| crystal | case | method | remark | log10 of the equilibrium fractional coverage by the intact molecule at 250 °C, ignoring reactions |
|---|---|---|---|---|
| OH-terminated amorphous SiO<sub>2</sub> (4.1 OH nm⁻²) | bis(cyclopentadienyl)nickel adsorbed on a full inhibitor layer of (dimethylamino)trimethylsilane (bound by SiMe3(NMe2) + H* → SiC3H9* + C2H7N; 2.8 per nm²), less one molecule per cell,, 1.45 nm² periodic slab, gas held at 10 Pa | transition-state theory on HSE06-D3(BJ)//r2SCAN+rVV10 | not checked against measurements; one patch of a glass that a learned potential made; the slab has a lower form; with estimated vibrations | -5.8 |
| chlorinated m-HfO<sub>2</sub>(-111) (2.3 terminal Cl/nm², 6.9 bridging Cl/nm²) | MoO2Cl2 adsorbed, 1.31 nm² periodic slab, gas held at 10 Pa | transition-state theory on HSE06-D3(BJ)//r2SCAN+rVV10 | not checked against measurements; includes the strain of a crowded layer | -7.0 |
| bare TiN(100) | Mo(CO)6 adsorbed on a full inhibitor layer of hexanethiol (bound by HexSH → C6H13S* + ½ H2; 5.6 per nm²), less one molecule per cell,, 1.78 nm² cell, gas at 10 Pa | transition-state theory on r2SCAN+rVV10 | not checked against measurements; with estimated vibrations | -8.1 |